DFT results

formula	space group	theory	remark	ΔE$_f$ [eV/atom]	lab value
SrLaPd2As2	Imm2	GGA-PBEsol	-	-1.12	-
Cu$_2$HPS$_4$	P1	LDA	-	-0.44	-
yttrium aluminum silicide Y$_2$Al$_3$Si$_2$	C2/m	r²SCAN+rVV10	-	-0.60	-
Tl2CrF6	P-3m1	TM	doubtful: the cell isn't fully relaxed	-2.32	-
C$_{22}$H$_{12}$Se$_4$	P-1	rVV10	-	0.04	-
HfNbRuNi	P4mm	HSE06	doubtful: it includes the strain energy of another functional's geometry	-0.42	-
La-Ru-Ga compound La$_3$RuGa	Fmmm	GGA-PBEsol	-	-0.36	-
Mn3CoMoGe3	P6322	MACE-MPA-0 (machine-learned potential)	-	-0.09	-
zinc blende tungsten monocarbide	-	HSE06	doubtful: it includes the strain energy of another functional's geometry	0.62	WC (α, P-6m2): formation enthalpy -9.67 kcal/mol (298.15 K)
SrB$_2$PbSe$_6$	R-3	MACE-MPA-0 (machine-learned potential)	-	-0.44	-
PbCd$_2$SeTe$_2$	I4/mmm	MACE-MPA-0 (machine-learned potential)	-	-0.39	-
Ba$_2$N$_6$BrF	Pm	HSE06	-	-1.07	-